crystal & space group & system & functional & remark & result \\
\hline
CoNiSi4 & P4/mmm & - & PBEsol & - & crystal density 5.03 g/cm³; formation energy with respect to competing phases -22 meV/atom; total density of states (TDOS) at EF 0.18 per eV per atom \\
intermetallic Mg2Pd5Tl(201) & Pbam & - & RPBE & - & ΔE_CO* (RPBE) -1.54 eV \\
copper osmium molybdenum oxide Cu16OsMo7O32 & P1 & - & HSEsol & the magnetic order is undecided & maximum on-site magnetic moment 0.67 μB; magnetization 0.03 T \\
intermetallic MoPt2 & Immm & face: (0 0 1) & RPBE & on (001) & PZC (RPBE) 0.58 V; electrochemical double layer capacitance per unit area at the RPBE level 15.2 μF/cm² \\
strontium iridium oxide SrIr2O6 & Pnma & - & r2SCAN & - & mean atomic volume 12.4 Å³/atom \\
Cr4GeS8 & F-43m & - & r2SCAN & - & maximum on-site magnetic moment 2.57 μB; magnetization 0.00 T; energy by which FM order is favored over the best competing order -17 meV per magnetic atom \\
strontium molybdenum oxide Sr2MoO5 & P1 & - & r2SCAN+U & - & mean atomic volume 16.4 Å³/atom \\
intermetallic Sc6Fe2Tl & Immm & - & r2SCAN & - & specific surface energy of the easiest face in its most favourable termination 1.21 J/m^2 \\